* AgMgPO4 (#82): DFT-r2SCAN mean Bader charge (Ag) 0.70 e, mean Bader charge (Mg) 1.77 e, mean Bader charge (P) 3.88 e, mean Bader charge (O) -1.59 e
* BaNi2Ir (#160): DFT-r2SCAN mean Bader charge (Ba) 1.25 e, mean Bader charge (Ni) -0.16 e, mean Bader charge (Ir) -0.93 e
* Li4Sm3Ge4 (#71): DFT-r2SCAN mean Bader charge (Li) 0.83 e, mean Bader charge (Sm) 1.44 e, mean Bader charge (Ge) -1.91 e
* Sr2PtAuN (#123): DFT-r2SCAN mean Bader charge (Sr) 1.42 e, mean Bader charge (Pt) -0.31 e, mean Bader charge (Au) -1.21 e, mean Bader charge (N) -1.31 e
* VAl2 (#141): DFT-r2SCAN mean Bader charge (V) 0.00 e, mean Bader charge (Al) 0.00 e
* HfCoB4 (#55): DFT-r2SCAN mean Bader charge (Hf) 1.94 e, mean Bader charge (Co) 0.25 e, mean Bader charge (B) -0.55 e
* Ca3IrO6 (#14): DFT-r2SCAN mean Bader charge (Ca) 1.59 e, mean Bader charge (Ir) 2.30 e, mean Bader charge (O) -1.18 e
* Rb2ScInBr6 (#148): r²SCAN+rVV10 mean Bader charge (Rb) 0.87 e, mean Bader charge (Sc) 1.92 e, mean Bader charge (In) 0.75 e, mean Bader charge (Br) -0.74 e